DFT results

crystal; symmetry; functional; remark; Pugh ratio (K/G); vl [km/s]; transverse speed of sound [km/s]; average elastic wave velocity vm [km/s]; Debye temperature (ΘD) [K]; minimum lattice contribution to the thermal conductivity [W/m·K]
Mg6Rh5Cu; Immm, orthorhombic; r²SCAN; metallic, and in good metals electrons carry most of the heat; 2.00; 5.40; 2.96; 3.30; 401; 1.0